Simulation summary

r2SCAN+rVV10 gives the band of the symmetric C-H stretch of CH3 bonded to Si (3 modes per cell) at the reacting site before the step O-SiMe3* + GaMe3 → O-GaMe2* + SiMe4 (earlier: SiMe3(NMe2) binds at O-H and loses NMe2 as HNMe2) on α-cristobalite SiO2(101) slab bearing 4.9 single silanols (≡Si-OH) per square nanometer of surface (1.6 nm² supercell) (remark: such values missed their lab check in r2SCAN+rVV10) a harmonic freq. (intensity-weighted avg.) of 3008 cm^-1, an anharmonic wavenumber ν̃_anh (Morse approximation) of 2882 cm^-1 and a harmonic frequency of the deuterated isotopologue (D replacing H) of 2162 cm^-1.